DFT results

rearranged form of amorphous SiO2 with OH, recoil ejection of OH from the surface, kick along the outward normal to the group OH as a whole, which has 1 O-Si bond to the surface and whose O lies 0.31 Å below the highest atom, 1.45 nm² cell at 0 K by r2SCAN molecular dynamics (remark: not checked against measurements; a learned potential made the glass) -> outward kinetic energy left to the OH once it has escaped (estimated after a recoil of 7.304 eV) 0.28 eV, outward kinetic energy left to the OH once it has escaped (estimated after a recoil of 8.781 eV) 1.98 eV
rearranged form of amorphous InGaZnO4 with OH, recoil ejection of OH from the surface, kick along the outward normal to the group OH as a whole, which has 1 O-Ga bond to the surface and whose O lies 1.33 Å below the highest atom, 1.16 nm² cell at 0 K by r2SCAN molecular dynamics (remark: not checked against measurements; a learned potential made the glass) -> outward kinetic energy left to the OH once it has escaped (estimated after a recoil of 5.413 eV) 0.21 eV, outward kinetic energy left to the OH once it has escaped (estimated after a recoil of 6.722 eV) 1.68 eV